Simulation summary

Formula; Space group; Functional; Result
Co6Ni9Ga; R-3m; r2SCAN meta-GGA; total magnetic moment per atom 1.04 μB/atom
HfZr2TiNi2Pt2; Cm; a learned potential, harmonic, on a structure that the potential relaxed and DFT didn't; "MLIP-predicted lowest ω_opt(Γ) (< 0 if imaginary) -18 1/cm; MLIP highest zone-center phonon frequency without the non-analytical correction 240 1/cm; minimum phonon frequency over cell-doubling q-points with a machine-learned interatomic potential (negative values denote imaginary frequencies) -16 1/cm; largest imaginary phonon frequency from a machine-learning potential (given as negative, 0 if none) -18 1/cm; MLIP maximum phonon frequency 253 1/cm"